Calculated properties

Task: estimate the DFT (r2SCAN) result for Li$_{31}$MnO$_{8}$SeCl$_{15}$ (P2).
Answer: volume 13 A^3/atom

Q: What does DFT (r2SCAN) give for B33 ZrCu(130) surface?
A: The E$_{surf}$ is 1.7 J m⁻².

Task: estimate the DFT (r2SCAN) result for Zn$_{2}$ScTi$_{2}$NbO$_{10}$(010) surface (Pbcm).
Answer: E$_{surf}$ 0.9 J m⁻²

Q: What does DFT (r2SCAN) give for Ti3N2 (Pbcn)?
A: The calculated bandgap energy is 0.0 eV.

Q: What does DFT (r2SCAN) give for BaCuAl (P2$_{1}$3)?
A: The theoretical density is 4.74 g/cc, the atomisation energy per atom is 3.38 eV per atom and the density of states at the Fermi level is 0.229 per eV per atom.

Task: estimate the r2SCAN+rVV10 result for NiWO$_{4}$ (nickel tungstate) (P2/c).
Answer: shear elastic modulus 78 GPa and E 204 GPa

Task: estimate the r2SCAN+rVV10 result for In3AsTe3 (I-43m).
Answer: total magnetic moment per atom 0.0 μ_B/atom

Q: What does hybrid DFT (HSE06) give for BaB2O4 (Aea2)?
A: The calculated minimum direct band gap is 6.67 eV.

Q: What does r2SCAN+U give for LaNiF$_{6}$ (P-1)?
A: The incompressibility is 81 GPa.

Task: estimate the r2SCAN+rVV10 result for ordered SnTe$_{0.5}$Se$_{0.5}$ (R3m).
Answer: calculated bandgap energy 0.2 eV

Task: estimate the DFT (r2SCAN) result for Zr5Sn3N (P63/mcm).
Answer: shear elastic modulus 74 GPa and E 187 GPa

Q: What does r2SCAN+rVV10 give for Cs$_{2}$S$_{3}$O$_{10}$ (P-1)?
A: The theoretical density is 3.36 g/cc, the energy above the convex hull of competing phases is 0 meV/atom and the atomisation energy per atom is 4.31 eV per atom.

Task: estimate the r2SCAN+rVV10 result for AgGa5S8 (P-42m).
Answer: total magnetic moment per atom 0.0 μ_B/atom

Q: What does DFT (r2SCAN) give for V$_{5}$O$_{4}$ (C2/m)?
A: The calculated minimum direct band gap is 0.57 eV.

Task: estimate the r2SCAN+rVV10 result for the neutral point defect $\mathrm{V_{Ag}}$ in AgHgCd$_{2}$InTeS$_{4}$ (P1).
Answer: total magnetic moment change ΔM upon vacancy formation 0.00 μ_B

Q: What does RPBE give for the (010) surface of Zn8FeGa3O9N3 (P1)?
A: The E$_{ads}$(H) from RPBE is 0.05 eV.

Task: estimate the DFT (r2SCAN) result for Mn$_{6}$TiO$_{8}$(111) surface (Fm-3m).
Answer: E$_{surf}$ 1.3 J m⁻²

Q: What does DFT (PBEsol) give for Lu$_{4}$Hf$_{6}$Ga$_{2}$N$_{5}$ (C2/m)?
A: The shear elastic modulus is 105 GPa and the E is 258 GPa.

Q: What does DFT (r2SCAN) give for Hf$_{5}$NbC$_{6}$(131) surface (C2/m) (slab: large)?
A: The r²SCAN ΔE$_{ads}$(H) is -0.35 eV.

Task: estimate the hybrid DFT (HSE06) result for Bi$_{2}$HfO$_{4}$S (P4/mmm).
Answer: calculated minimum direct band gap 2.19 eV

Q: What does r2SCAN+rVV10 give for In4Sb3Te (P3m1)?
A: The elongation of the equilibrium crystal shape is 1 and the formation energy ΔE$_{f}$ for a 5 nm crystallite is -0.100 eV per atom.

Task: estimate the hybrid DFT (HSE06) result for B$_{4}$As$_{3}$P (I-42m).
Answer: calculated bandgap energy 1.8 eV

Q: What does DFT (r2SCAN) give for Cu$_{7}$O$_{4}$ (R-3m)?
A: The shear elastic modulus is 4 GPa and the E is 12 GPa.

Task: estimate the hybrid DFT (HSE06) result for CsB$_{4}$H (I4/mmm).
Answer: calculated bandgap energy 1.1 eV